{"formula": "MnMgLi2F6", "sg": "R3", "xc": "r2SCAN+rVV10", "largest spin moment on one atom [μB]": 4.389}
{"formula": "Rh6VZr", "sg": "P4/mmm", "case": "vanadium-site W (W_V), on 1 of 4 sublattice sites", "xc": "BEEF-vdW", "density of states within about 0.4 eV of the Fermi level [states/eV per atom]": 0.756}
{"formula": "AuPd2RhSc4 (10-10)", "sg": "R-3m", "case": "4.0 Å thick film", "xc": "r²SCAN", "mean distance to the nearest neighbour [Å]": 2.601, "distance between the film's outermost nuclei [Å]": 2.897, "shortest distance between two atoms [Å]": 2.394}
{"formula": "Zr3Ti2Ag", "sg": "P4/mmm", "case": "(110) surface, 8.7 Å film", "xc": "mTASK", "work function [eV]": 3.33}
{"formula": "NiIr3 (100)", "sg": "I4/mmm", "case": "9.4 Å thick film", "xc": "r²SCAN", "mean distance to the nearest neighbour [Å]": 2.588, "distance between the film's outermost nuclei [Å]": 7.384, "shortest distance between two atoms [Å]": 2.543}
{"formula": "Sn3Ni2IrLa3", "sg": "P31m", "case": "neutral Ir antisite on the La site (Ir_La), 27-atom host supercell", "xc": "HSE", "density of states within about 0.4 eV of the Fermi level [states/eV per atom]": 0.383}
{"formula": "TaSi (001)", "sg": "P2_13", "case": "7.5 Å thick film", "xc": "r²SCAN", "surface energy [J/m2]": 2.32}
{"formula": "RuBaP (101)", "sg": "P4/nmm", "case": "7.4 Å thick film", "xc": "r²SCAN", "work function [eV]": 3.10}
{"formula": "Ag2GeS2Se", "sg": "Cmc21", "case": "(100) surface, 5.9 Å film", "xc": "GW (G₀W₀@PBEsol)", "calculated smallest direct gap [eV]": 3.139}
{"formula": "ZnHg2MgTe4 (11-20)", "sg": "R3m", "case": "4.5 Å thick film", "xc": "r²SCAN", "electron affinity [eV]": 3.36}
{"formula": "Rh2NbCa", "sg": "P4/mmm", "xc": "r2SCAN+D3(BJ)", "density of states within about 0.2 eV of the Fermi level [states/eV per atom]": 0.758, "mean Fermi velocity [10⁵ m/s]": 2.862}
{"formula": "Ni7Hf3", "sg": "P-1", "case": "Hf-site Ti (Ti_Hf) (12-fold site), x_Ti = 8.33%", "xc": "AM05", "density of states within about 0.4 eV of the Fermi level [states/eV per atom]": 0.699}
{"formula": "Ni2CoMoSi5 (010)", "sg": "Imm2", "case": "5.7 Å thick film", "xc": "r²SCAN", "work function [eV]": 4.73}
{"formula": "rhombohedral Bi", "sg": "R-3m", "case": "Be substituting for Bi, 1 in 32", "xc": "HSE", "remark": "doubtful", "substitution energy [eV]": 1.76}
{"formula": "In2MgSr2 (100)", "sg": "P4/mbm", "case": "15.8 Å thick film", "xc": "vdW-DF2", "work function [eV]": 3.01}
{"formula": "Rh3Ga4", "sg": "R-3m", "case": "neutral Rh vacancy (14-fold site), 28-atom cell", "xc": "HISS", "density of states within about 0.4 eV of the Fermi level [states/eV per atom]": 0.343}